Computed values

a-In–Ga–Zn–O with cation ratio In:Ga:Zn = 2:3:1, Ga atom (bonded to 4 O; to 5 O without the defect; 3.54 Å from the defect) at interstitial H (charge -1; as H on metal; nearest metals Ga at 1.5 Å, Ga at 2.4 Å, Ga at 2.8 Å, Ga at 3.1 Å and Ga at 3.3 Å) by LAK on r²SCAN geometries (remark: such values missed their lab check; a learned potential made the glass; usually not the lowest form at this charge; includes a lasting rearrangement of the glass) → ⁷¹Ga quadrupole coupling constant (C_Q) 11.9 MHz
amorphous gallium zinc oxide with an atomic Ga:Zn ratio of 1:1, Ga atom (with a share of the trapped electrons; neighbours O at 1.86, 1.90 and 1.94 Å; nearest metal Ga at 2.49 Å; 3.08 Å from the defect) at interstitial H (charge -1; as a hydroxyl; nearest metals Ga at 2.5 Å, Zn at 2.6 Å, Zn at 2.8 Å, Zn at 2.8 Å and Ga at 3.1 Å) by LAK on r²SCAN geometries (remark: such values missed their lab check; a learned potential made the glass; metals trap two of the electrons; includes a lasting rearrangement of the glass; the sign means little, as η is near 1) → ⁷¹Ga quadrupole coupling constant (C_Q) 16.0 MHz, quadrupole asymmetry parameter η 0.91
amorphous indium gallium oxide with an atomic In:Ga ratio of 1:5, Ga atom (bonded to 4 O; 3.56 Å from the defect) at an O vacancy with one H 3.0 Å away (charge -1; as H on metal; the missing O was bonded to 3 Ga; the metals nearest to the vacant site are Ga at 1.4 Å, Ga at 1.7 Å, Ga at 2.2 Å, Ga at 3.5 Å and Ga at 3.5 Å) by r²SCAN (remark: such values missed their lab check; a learned potential made the glass; metals trap two of the electrons, and in HSE06 such forms are almost never as stable as charge +1; includes a lasting rearrangement of the glass; the sign means little, as η is near 1) → ⁷¹Ga quadrupole coupling constant (C_Q) 13.5 MHz, quadrupole asymmetry parameter η 0.92
amorphous indium gallium oxide with an atomic In:Ga ratio of 1:2, Ga atom (bonded to 4 O; 1.73 Å from the defect) at an O vacancy (charge +2; the missing O was bonded to 1 In and 2 Ga; nearest metals Ga at 1.7 Å, Ga at 2.0 Å, In at 2.5 Å, Ga at 3.0 Å and Ga at 3.0 Å) by HSE06 on r²SCAN geometries (remark: such values missed their lab check; a learned potential made the glass) → ⁷¹Ga quadrupole coupling constant (C_Q) 13.3 MHz